With MACE-MPA-0 (machine-learned potential), we obtain for a neutral Si vacancy defect (Vac(Si)) (site 9 of 12) in GeSi12C3 (P1) (32 atoms per supercell, pure elements as reference) a defect formation energy of 0.3 eV.

With SOGGA, we obtain for the (110) face of Au3InSb2 (gold indium antimonide) (I4/mmm) (8.4 Å thick film) a WF of 4.4 eV.

Calculations on Ge3Si (Pmma) with GFN1-xTB (tight binding) yield a theoretical HOMO-LUMO gap of 0.181 eV.

With SevenNet-0 (machine-learned potential), we obtain for LaO3 (Cmcm) a frequency of the lowest Γ-point optical mode (negative values denote imaginary frequencies) of 85.62 cm⁻¹.

Calculations on Au on the Zn site (Au(Zn)) in ZnGa2SSe3 (P1) (site fraction 1/5) with r²SCAN yield a unit-cell parameter a of 5.544 angstrom, a cell length b of 5.576 angstrom, a c lattice constant of 6.605 angstrom, an average distance from the dopant site to its 4 nearest neighbors of 2.543 angstrom and a volume change per atom of 0.890 %.

With GGA-PBEsol, we obtain for a neutral N vacancy (site 1 of 3) in Hf5TiC3N3 (P3m1) (36-atom cell) a DOS within ~0.4 eV of E_F of 0.259 states/eV per atom.

With GGA-PBEsol, we obtain for the intermetallic CaIrIn2 (010) surface (Cmcm) (10.4 Å thick film) (remark: doubtful) a DOS within ~0.2 eV of E_F of 0.499 states/eV per atom.

With HSE12, we obtain for the (001) surface of TiCoAl (Cmcm) (10.0 Å film) a DOS within ~0.2 eV of E_F of 0.387 states/eV per atom.

Calculations on ordered Nb2MoSi0.5Ge1.5 (Amm2) with r²SCAN yield a B_0 of 201 GPa.

Calculations on BaHBr2 (Pm) with vdW-DF2 yield an electron band mass of 0.58 mₑ.

Calculations on Cr on the Si site (Cr(Si)) in CaIrO3-type magnesium metasilicate (site fraction 1/12) with r²SCAN yield a cell spin magnetic moment of 2 μ_B and a maximum spin magnetic moment on a single atom of 1.826 μ_B.

With rMS-RPBEl, we obtain for the intermetallic Mg2ZrRh (110) surface (P4mm) (9.2 Å thick film) a theoretical band gap E_g of 0.0 eV.